Calculations on atomic H adsorbed on Mo(321) precovered with 6.3 Br per nm² (1.11 nm² cell) with RPBE//rev-vdW-DF2 (remark: the same calculation in rev-vdW-DF2 missed its lab check on clean surfaces) yield a formation energy with H2(g) as the reference state of -0.49 eV and a change in adsorption energy relative to the clean surface (positive = weaker binding) of 0.20 eV.

With rev-vdW-DF2//r2SCAN+rVV10, we obtain for the etch step (*O)SiF3 + HF(g) + NH3(g) → *OH + NH3(g) + SiF4(g) (HF breaking the last Si-O back bond, with NH3 as the proton's relay; once the site has reacted with 2 HF) on amorphous SiO2 with 1.4 free OH per nm² (at the Si that starts bonded to F at 1.56, F at 1.57, F at 1.58 and O at 1.59 Å, whose 1.59 Å bond breaks, 1.45 nm² cell) (remark: not checked against measurements; one patch of a glass that a learned potential made; one site of one small amorphous model; the surface is metastable, as it has a lower form) a co-adsorption energy of the two reactant molecules (negative if bound) of -1.53 eV and an E_rxn (non-interacting products minus non-interacting reactants) of 0.03 eV.

Calculations on SiH2I2 on CoSi(100) with mixed Co/Si termination and an iPr-amd precoverage of 1.3 per nm² (1.56 nm² cell, iPr-amd: N,N'-diisopropylacetamidinate) with optB88-vdW//rev-vdW-DF2 (remark: the same calculation in rev-vdW-DF2 missed its lab check on clean surfaces; an adsorbate has partly split; an adsorbed state may be short-lived; it may split as it lands; the clean surface's cell may differ in width) yield a change in adsorption energy relative to the clean surface (positive = weaker binding) of 0.30 eV.

Calculations on a single Ir adatom on Au(111) under 1.5% of biaxial tension with r2SCAN+rVV10 (remark: not checked against measurements; functionals disagree on its spin) yield a lowest hopping diffusion barrier of 0.120 eV and an exchange-mechanism migration barrier of the adatom at the surface of 0.579 eV.

With r2SCAN+rVV10, we obtain for O-covered Ir(100) at a coverage of 3.4 O atoms/nm², starting from the clean surface (1.18 nm² cell) an initial mean Bader charge of surface Ir later bonded to 1 added O of -0.06 e, a Q_Bader (mean, after modification) of surface Ir bonded to 1 added O of 0.34 e, an average initial length of the Ir–Ir back bonds left unbroken by the modification, for surface Ir atoms that bond to 1 added O of 2.673 Å and a d_bb(Ir–Ir), mean over intact back bonds, after modification, surface Ir bonded to 1 added O of 2.716 Å.

Calculations on a Zr atom (in C9H17N2Zr; bonded to 2 N and 5 C, and to 2 O of the surface) of the adsorbed product of the step O-H* + ZrCp(NMe2)3 → O-Zr(C5H5)(NMe2)2* + HNMe2 on hydroxylated monoclinic HfO2(-111), with 2.3 terminal OH, 2.3 bridging OH and 2.3 H2O per nm² (coverage 0.76 per nm²) with r2SCAN ΔSCF on r2SCAN+rVV10 geometries (remark: not checked against measurements; the product may have lower forms; less sure for a transition metal in a compound) yield a zirconium 3d5/2 core-level binding-energy shift relative to gas-phase CpZr(NMe2)3 Zr bonded to 3 N and 5 C of 0.03 eV, an initial-state part of the Zr 3d5/2 shift (relative to Zr bonded to 3 N and 5 C in gaseous ZrCp(NMe2)3) of 0.81 eV and a final-state (screening) part of the Zr 3d5/2 shift (relative to Zr bonded to 3 N and 5 C in gaseous ZrCp(NMe2)3) of -0.78 eV.

With HSE06, we obtain for N on O's site next to Na on Zn's site in wurtzite ZnO [P63mc] (charge -1, spin 1/2, about C3v symmetry, nucleus: Zn with 4 O at 1.97 to 2.00 Å, 2.89 Å from the atom with the most spin) (remark: the isotropic part lacks core polarization) a ⁶⁷Zn HFC tensor eigenvalue of least magnitude of -4.97 MHz, a zinc-67 hyperfine interaction along the principal axis of intermediate coupling strength of -6.38 MHz and a ⁶⁷Zn principal hyperfine coupling constant (largest in magnitude) of -6.38 MHz.

With r2SCAN, we obtain for MgZnO2 (space group 26, Pmc2₁) with an Sn concentration of 6.6×10²⁰ cm⁻³ on Mg sites (3.12% of them) (ordered alloy, periodic array of neutral dopants, at the undoped r2SCAN lattice, no spin-orbit coupling) (remark: not checked against measurements) a computed ε̄ − E_V of the second-lowest in-gap impurity band of 1.55 eV, a computed bottom of the second-lowest impurity band in the gap above the valence band edge of 1.45 eV, a computed upper edge of the second-lowest in-gap impurity band relative to the VBM of 1.58 eV, an occupation of the second in-gap impurity band counted up from the lowest of 100 %, a share on Sn of the second-lowest impurity band in the gap of 28 % and a fraction on the neighbours of Sn of the second-lowest impurity band in the gap of 53 %.

With r2SCAN, we obtain for the metal with the most spin at an O vacancy holding one H (charge 0; with one electron trapped on metals) in a-In–Ga–Zn–O with cation ratio In:Ga:Zn = 5:1:6 (remark: not checked against measurements; a learned potential made the glass; this method's Ga and In couplings were 30 to 70% too small in two measured radicals; the isotropic part lacks core polarization; such forms are almost never the stable ones; most sites may ionize in a larger cell; some sites aren't minima in HSE06; some sites have a separate and much higher structure than the next lower charge's) an isotropic hyperfine coupling constant of ¹¹⁵In, mean over 9 sites where the atom is In of 3752 MHz, a ¹¹⁵In isotropic hyperfine parameter a_iso (lower end of the range over 9 sites where that metal is In) of 1744 MHz, an isotropic part of the ¹¹⁵In hyperfine tensor (highest across 9 sites where the atom concerned is In) of 7193 MHz, a 1σ of the isotropic ¹¹⁵In HFC over 9 sites where that metal is In of 1711 MHz, a ¹¹⁵In isotropic hfc, mean over 3 sites where it bonds to 3 O of 3569 MHz and a ¹¹⁵In isotropic hfc, mean over 4 sites where it bonds to 4 O of 2690 MHz.

Calculations on the reaction Zn-O + HCl → Zn-Cl + H-O of one molecule with one Zn-O bond in amorphous Zn2SiO4 (lowest found in a search over such bonds) with rev-vdW-DF2 on r2SCAN+rVV10 geometries (remark: the same calculation in r2SCAN+rVV10 missed its lab check on reaction energies; a learned potential made the glass; the search is unsure in glasses with a metal; the attacked bond doesn't fully break) yield a Δ_rE relative to the infinitely separated molecule and glass, negative if exoergic of -1.88 eV.

Calculations on the post-reactive complex for MoO2Cl2 + In(CH3)3 → MoO2(CH3)Cl + In(CH3)2Cl (ligand exchange, gas phase) (singlet) with r2SCAN-D4//ωB97X-D3(BJ) (remark: not checked against measurements) yield a H(298 K) − ΣH(free reactants, 298 K) of -111.9 kJ mol⁻¹.

With ωB97X-D3(BJ), we obtain for the gas-phase ligand-exchange TS for Ta(CH3O)2(CH3)3 + Al(CH3)3 → Ta(CH3O)(CH3)4 + Al(CH3O)(CH3)2 (singlet path) an abs(ν_imag) of 91 cm⁻¹ and a net charge of the first reactant fragment from Hirshfeld population analysis of 0.13 e.

Calculations on V_O–B_Si in HfSiO4 [#141] (charge +1, atom: O with 1 B at 1.38 Å and 2 Hf at 2.21 to 2.40 Å, 1.4 Å from the defect) with r2SCAN yield a ground-state partial charge on oxygen from Bader analysis of -1.51 e and a change in O Bader charge relative to the perfect crystal of -0.03 e.

With r2SCAN ΔSCF, we obtain for an In atom (neighbours O at 2.06, 2.06, 2.07 and 2.17 Å; nearest metal Ga at 3.15 Å; 2.32 Å from the defect) at an O vacancy (charge +2; the missing O was bonded to 2 In and 1 Ga; nearest metals Ga at 2.0 Å, In at 2.3 Å, In at 2.6 Å, Ga at 2.9 Å and Ga at 3.7 Å) in amorphous ternary oxide containing indium and gallium in a mole ratio of 2 to 1 (remark: not checked against measurements; a learned potential made the glass; without the cell's charged background, about 0.2 eV higher per unit of positive charge) an E_B(In 3d) − ⟨E_B(In 3d, defect-free film)⟩ of 0.68 eV.

Calculations on the C40 TaSi2(0001) / 7 atomic planes of N-terminated rock-salt TiN(111) / C40 TaSi2(0001) junction (listed from the bottom up, matched at 3:7:3 surface cells, strained by up to 3%, each crystal's close-packed rows turned from the last one's by 17° then 17°) with RPBE (remark: the same calculation in r2SCAN missed its lab check; an idealized interface) yield a W_ad at the lower TaSi2/TiN interface of 2.14 J/m2.

With HSE06 ΔSCF, we obtain for a Hf atom (bonded to 5 O at 2.02 to 2.31 Å and 1 Ga at 3.13 Å; 2.0 Å from the defect's centre; 0.3 Å into the amorphous HfO2 from the interface) at an O vacancy (charge 0; 0.6 Å into the amorphous InGaZn4O7 from the interface) in a stack of bilayer of a-HfO2 on top of a-InGaZn4O7 (remark: atoms' shifts narrowly missed their lab check; one small model of the interface; the frozen core made Hf's shifts 21% too large in test molecules) a Hf 4f core-level shift relative to the same atom in the defect-free structure of -0.09 eV.

With r2SCAN on HSE06 geometries, we obtain for Os on Ga's site in beta-Ga2O3 [C2/m] (charge +1, spin 1, on the Ga site with 6 O at a mean 2.00 Å, about Cs symmetry, nucleus: Ga with 4 O at 1.82 to 1.90 Å, 3.36 Å from the atom with the most spin) a ⁶⁹Ga quadrupole coupling constant of 21.1 MHz and a Voronoi atomic spin population ρ of 0.007 electrons.

Calculations on Mo_i in 4H-SiC (4H polytype, charge +2, spin 1, about Cs symmetry, nucleus: Si with 4 C at 1.88 to 1.89 Å, 3.66 Å from the atom with the most spin, mean of 2 alike) with r2SCAN on HSE06 geometries (remark: the ground state is unsure; the isotropic part lacks core polarization) yield a ²⁹Si a_iso of -5.42 MHz and a b(²⁹Si) (A∥ = a + 2b) of -0.78 MHz.

Calculations on a C atom (in C3H9Si; bonded to 3 H and Si; one of 3 alike) of reacted SiHMe3 (split into C3H10OSi (with OH from the slab, with no bond to the surface) and H (on Si)) on Si0.5Ge0.5(100) with every Si–Ge dimer saturated by OH (on Si) and H (on Ge), adjacent dimers in a row oppositely oriented (coverage 0.82 per nm²) with r2SCAN+rVV10 (remark: one random arrangement of the alloy; other products may be lower) yield a carbon–hydrogen bond length of 1.09 Å, a carbon–silicon bond length of 1.87 Å and a perpendicular height above the outermost heavy atom of the adsorbate-free substrate of 2.7 Å.

With LAK on r2SCAN geometries, we obtain for an O atom (of a hydroxyl; neighbours Zn at 2.00 Å (which has 4 O), Zn at 2.05 Å (4 O), Zn at 2.06 Å (4 O); H at 0.980 Å; 0.98 Å from the defect) at interstitial H (charge -1; as a hydroxyl; nearest metals Zn at 2.3 Å, Zn at 2.4 Å, In at 2.4 Å, Zn at 2.5 Å and Ga at 3.3 Å) in a-In–Ga–Zn–O with cation ratio In:Ga:Zn = 2:1:2 (remark: such values missed their lab check; a learned potential made the glass; it may ionize in a larger cell; metals trap two of the electrons, and in HSE06 such forms are almost never as stable as charge +1) a C_Q(¹⁷O) of -5.58 MHz and a η (EFG) of 0.24.

With HSE06-D3(BJ)//r2SCAN+rVV10, we obtain for the etch step *InF3 + HF(g) → *InF3-F + H (on 1 O) (HF splitting its H-F bond) on fluorinated bixbyite In2O3(111) (F: 10.1 nm⁻²) (at a site with one In that starts bonded to O at 2.09, O at 2.17, O at 2.29, F at 2.11, F at 2.16 and F at 2.24 Å, 1.78 nm² cell) (remark: a surface atom is also pulled from its site; one edge is a state of the slab's back; the surface has many forms, and lower ones may exist) a computed HOMO–LUMO gap of the thin slab with the reaction products adsorbed, including surface states of 2.54 eV.

Calculations on the reaction MoCl4* → MoCl3* + Cl* on Si-terminated Mo5Si3(110) with optB88-vdW//rev-vdW-DF2 (remark: this method puts whole depositions too far uphill; a bond is so stretched that an adsorbate may be little more than its pieces) yield a Δ_rE for separately adsorbed species of -1.38 eV.

With G0W0@ωB97X-D3(BJ)//ωB97X-D3(BJ), we obtain for gaseous NbFCl2 (name: dichlorofluoroniobium) (remark: not checked against measurements) a binding energy of occupied level 1 counted down from the HOMO, degenerate levels counted once of 8.4 eV, a binding energy of occupied level 2 counted down from the HOMO, degenerate levels counted once of 9.1 eV, a binding energy of occupied level 3 counted down from the HOMO, degenerate levels counted once of 12.1 eV, a binding energy of occupied level 4 counted down from the HOMO, degenerate levels counted once of 12.4 eV, a binding energy of occupied level 5 counted down from the HOMO, degenerate levels counted once of 12.7 eV and a binding energy of occupied level 6 counted down from the HOMO, degenerate levels counted once of 13.2 eV.

With HSE06-D3(BJ) on r2SCAN+rVV10 geometries, we obtain for one sulfur atom on suspended monolayer 1H-WSe2 with a single top-side selenium vacancy (at the transition state for passing through) (remark: bonds of the sheet break open) a computed zone-center energy gap in a periodic sheet of 80 atoms of 0.91 eV.

Calculations on La diffusion by exchange with a vacancy in HfN [#225] (on Hf's site, paired with a vacancy of Hf) with r2SCAN (remark: this method missed its lab check) yield an extrinsic diffusion activation energy (fixed vacancy concentration) of 4.43 eV.

With HSE06, we obtain for N on O's site in rutile SnO2 [P42/mnm] (net spin 1 μB at charge +4 and 2 μB at charge +3, in a metastable form at charge +3) (remark: it has rearranged away from the named sites; the same atoms are lower as another defect; one charge is never the lowest (negative U); such values missed their lab check) a reorganization energy in charge state +4, from the optimized geometry of charge state +3 of 0.82 eV, a S (q = +4, from the q = +3 geometry) of 26, an energy of the effective phonon mode at charge +4, 1D configuration coordinate for the +4/+3 transition of 24 meV, an energy of the effective phonon mode at charge +3, 1D configuration coordinate for the +4/+3 transition of 17 meV and a PL FWHM (0 K, hole capture, initial charge +3) of 0.48 eV.

With r2SCAN+rVV10, we obtain for the P21/c monoclinic phase of ZrO2 with Lu dopants at 6.25% of cation sites and charge-neutralizing O vacancies at 1.56% of sites (clamped to the polar phase's (001) plane at 0% biaxial strain, in its own lowest orientation, one quasi-random Zr30Lu2O63 cell) an average Bader charge of Lu of 2.19 e.

Calculations on layered hexagonal (held flat) ZnO with Na on 8.33% of the cation sites and Ga on 8.33% of the cation sites (stress-free, one quasi-random Zn40Na4Ga4O48 cell) with HSE06 on r2SCAN+rVV10 geometries (remark: not checked against measurements) yield a total energy relative to the wurtzite structure of 93.8 meV per formula unit.

With r2SCAN with semicore states, we obtain for an O atom (bonded to 2 In and 2 Ga at 1.94 to 2.33 Å) in a-In–Ga–Zn–O with cation ratio In:Ga:Zn = 2:3:1 (defect-free, quenched sample 4) (remark: such values missed their lab check; a learned potential made the glass) a C_Q(¹⁷O) of 2.27 MHz.

Calculations on the gas-phase abstraction Rh(EtCp)(chd) + OH → Rh(cyclo[C(CH2CH2)CHCHCHCH])(chd) + H2O (chd: 1,3-cyclohexadiene) with PBE0-D3(BJ)//ωB97X-D3(BJ) (remark: the same calculation in ωB97M-V missed its lab check on transition metals' reaction enthalpies) yield an enthalpy of reaction at 298 K of -70.7 kJ mol⁻¹.

With binary-encounter-Bethe (BEB) theory on Hartree-Fock orbitals with an ωB97M-V threshold, we obtain for gaseous TaCl3(OiPr)2 (name: trichlorodiisopropoxotantalum) (remark: not checked against measurements) a 12 eV total electron ionisation (EI) cross-section of 0.224 Å², a 15 eV total electron ionisation (EI) cross-section of 2.43 Å², a 20 eV total electron ionisation (EI) cross-section of 9.03 Å², a 30 eV total electron ionisation (EI) cross-section of 19.0 Å², a 50 eV total electron ionisation (EI) cross-section of 27.9 Å² and a 70 eV total electron ionisation (EI) cross-section of 30.1 Å².

With r2SCAN+rVV10, we obtain for a ferroelectric Pca2_1 Hf0.5Zr0.5O2(001) film sandwiched between Ta-terminated TaN(111) electrodes under short-circuit conditions (8 cation planes thick, ordered alloy, rock-salt TaN strained to fit the film, abrupt single-domain model, polarization counted from cubic fluorite, with 1/2 F added for each outermost cation at its top interface, polarized away from the top interface) (remark: not checked against measurements; an electrode reconstructed) a film-center-to-bulk ratio of out-of-plane polarization of 107 %.